DFT results

KGaCr$_2$O$_8$ (space group C2/m, #12), (100)-oriented surface, top layer O, then O and Cr, from the bulk band edges by HSE06 → conduction band minimum below the vacuum level 5.78 eV
ordered CdGe$_{0.5}$Si$_{0.5}$P$_2$ (space group I$\bar{4}$, #82), (001)-oriented surface, top layer a half layer of P, then CdSi, from the bulk band edges by HSE06 → conduction band minimum below the vacuum level 3.93 eV
PbZrO$_3$ (space group I4/mcm, #140), (001)-oriented surface, top layer PbO, then ZrO$_2$, from the bulk band edges by HSE06 → conduction band minimum below the vacuum level 2.87 eV
cubic perovskite SrGeO$_3$, (100)-oriented surface, top layer GeO$_2$, then SrO, from the bulk band edges by HSE06 → conduction band minimum below the vacuum level 5.38 eV